First-principles data

Q: What does DFT-PBEsol give for MoSi2C3 (P3m1) (remark: doubtful: it includes the strain energy of another functional's geometry)?
A: The formation energy is 0.03 eV atom⁻¹.

Task: estimate the TPSS result for orthorhombic barium titanium lead oxide (Ba₂TiPbO₆) (Amm2, #38) (remark: doubtful: it includes the strain energy of another functional's geometry).
Answer: formation energy -2.46 eV atom⁻¹

Task: estimate the MACE-MPA-0 (machine-learned potential) result for tetragonal MgNiPCl (I-4m2, #119).
Answer: formation energy -0.53 eV atom⁻¹

Q: What does PBE+U give for LiSr3VO6 (R-3c)?
A: The formation energy is -2.88 eV atom⁻¹.

Q: What does LAK give for orthorhombic PtCoGeSi (Pmc2₁, #26) (remark: doubtful: it includes the strain energy of another functional's geometry)?
A: The formation energy is -0.28 eV atom⁻¹.

Q: What does PET-OMat-S (machine-learned potential) give for tetragonal vanadium titanium cobalt silicide (VTiCoSi₂) (I-4m2, #119)?
A: The formation energy is -0.18 eV atom⁻¹.

Q: What does PBE+U give for monoclinic RbMnB₃F₁₂ (Cm, #8)?
A: The formation energy is -3.20 eV atom⁻¹.

Q: What does DFT (LDA) give for Mg2GeSiO6 (R3) (remark: doubtful: it includes the strain energy of another functional's geometry)?
A: The formation energy is -2.70 eV atom⁻¹.